Calculated properties

With r2SCAN+D3(BJ), we obtain for In1 S1 Sb1 Se2 (P3m1, no. 156) (-1% uniaxial strain along [11-20]) an a-axis length of 3.953 Å, a length of lattice vector c of 9.413 Å, a mass density of 5.607 g/cm³, an average nearest-neighbor distance of 2.711 Å, a shortest center-to-vertex distance in the Sb coordination polyhedron of 2.740 Å and a distance from antimony to the furthest atom in its first coordination sphere of 2.911 Å.